When Co₆Pd₂FeNi (#38) is calculated with DFT-LDA (remark: doubtful: it includes the strain energy of another functional's geometry), the ΔE_mix vs. Cmcm Co₃PdNi and Cmcm Co₃PdFe is 0.268 meV atom⁻¹.